DFT results

[r2SCAN+rVV10//rev-vdW-DF2] c-CH(SiCl)CHCHCHCH adsorbed on TiSi(210) with Si termination (cell axes b < c < a) (remark: the same calculation in rev-vdW-DF2 missed its lab check): formation energy (against HCl(g), SiH4(g), CH4(g) and H2(g)) = 4.43 eV
[r2SCAN+rVV10//rev-vdW-DF2] NH2 adsorbed on Ru(0001) with a precoverage of 9.8 NH nm⁻², lateral cell area: 1.02 nm² (remark: the same calculation in rev-vdW-DF2 missed its lab check on clean surfaces; the layer rearranges into a higher form than its reference, and a lower one may exist): formation energy (against NH3(g) and H2(g)) = -0.07 eV, change in adsorption energy from the clean surface (positive if weaker) = 0.74 eV
[HISS] oxygen vacancy (V_O) in amorphous indium zinc oxide with In:Zn = 1:3, averaged over sites, Fermi level at EC, chemical potential from ½O2 (remark: a learned potential made the glass; not checked against measurements): formation energy (charge +2) = 3.86 eV
[RPBE//rev-vdW-DF2] SiHCH3 adsorbed on the Si-terminated C54 TiSi2(111) surface (remark: the same calculation in rev-vdW-DF2 missed its lab check): formation energy (against CH4(g), SiH4(g) and H2(g)) = 0.35 eV
[RPBE//rev-vdW-DF2] SiI2N(C(CH3)(NCH3))(CH3) adsorbed on Ni/Si-terminated NiSi(111) (remark: the same calculation in rev-vdW-DF2 missed its lab check; some starts fell apart, so it may be short-lived): formation energy (against CH4(g), NH3(g), SiH4(g), HI(g) and H2(g)) = 3.37 eV
[r2SCAN+rVV10//rev-vdW-DF2] Hf(N(CH3)2)3Cp(NH) adsorbed on Hf/N-terminated HfN(100) (remark: the same calculation in rev-vdW-DF2 missed its lab check): formation energy (against Hf(s), CH4(g), NH3(g) and H2(g)) = 4.85 eV
[HSE06 (relaxed in HSE06)] interstitial chlorine in amorphous InGaZnO4 quenched at 3 K/ps, EF = E_CBM, with respect to ½Cl2, site geometry at charge -1: chloride ion, d(Cl–Zn) = 2.33 Å, d(Cl–Ga) = 2.35 Å (remark: a learned potential made the glass; not checked against measurements; one site in one model): formation energy (charge -1) = -0.34 eV
[DFT (r2SCAN)] O interstitial in amorphous Ga2O3, site hosting a peroxo group at defect charge 0, each O bound to two Ga (1.93, 2.05 Å for one and 1.85, 2.02 Å for the other), Fermi level at the bottom of the conduction band, with respect to 1/2 O2 (remark: a learned potential made the glass; not checked against measurements, and a related check on crystals missed; a single hole may be bound too weakly; one site in one model): formation energy (charge -1) = -0.26 eV